DFT results

DFT (r2SCAN) gives trigonal lithium aluminum disulfide (space group P3m1) a volume of 17 Å³ per atom.